Computed values

Task: estimate the RPBE result for an isolated In adatom at the B-type step (triangular microfacet) on Al(111).
Answer: total-energy difference, adatom at the base of the step minus adatom on the terrace -0.354 eV